{"compound": "InGaZnO4 with an amorphous structure", "system": "O atom (bonded to 2 In and 1 Zn; 3.17 Å from the defect) at an O vacancy (charge +2; the missing O was bonded to 2 In and 2 Zn; nearest metals Zn at 2.2 Å, In at 2.3 Å, In at 2.4 Å, Zn at 2.5 Å and Zn at 3.4 Å)", "method": "LAK on r2SCAN geometries", "remark": "such values missed their lab check; a learned potential made the glass", "¹⁷O QCC (C_Q) [MHz]": 3.88}
{"compound": "amorphous In-Ga-Zn-O (In:Ga:Zn = 5:1:3)", "system": "O atom (bonded to 2 In and 2 Zn; 3.46 Å from the defect) at an O vacancy (charge 0; the missing O was bonded to 2 In and 2 Zn; nearest metals Zn at 1.7 Å, Zn at 1.8 Å, In at 2.4 Å, In at 2.7 Å and Zn at 2.7 Å)", "method": "LAK on r2SCAN geometries", "remark": "such values missed their lab check; a learned potential made the glass; the sign means little, as η is near 1", "¹⁷O QCC (C_Q) [MHz]": -1.35}
{"compound": "amorphous In-Ga-Zn oxide (In:Ga:Zn = 4:2:3)", "system": "O atom (bonded to 2 Ga and 2 Zn at 1.91 to 2.04 Å), defect-free, quenched sample 5", "method": "HSE06 on r2SCAN geometries", "remark": "such values missed their lab check; a learned potential made the glass", "¹⁷O QCC (C_Q) [MHz]": -2.39}
{"compound": "amorphous In-Zn-O with In:Zn = 1:3", "system": "O atom (neighbours Zn at 1.91 Å (which has 3 O), Zn at 2.00 Å (4 O), Zn at 2.01 Å (4 O), In at 2.14 Å (5 O); 3.08 Å from the defect) at an O vacancy (charge +2; the missing O was bonded to 2 In and 2 Zn; nearest metals In at 2.2 Å, Zn at 2.5 Å, Zn at 2.5 Å, In at 2.7 Å and In at 3.2 Å)", "method": "LAK on r2SCAN geometries", "remark": "such values missed their lab check; a learned potential made the glass", "¹⁷O QCC (C_Q) [MHz]": 2.15, "EFG asymmetry parameter η": 0.66}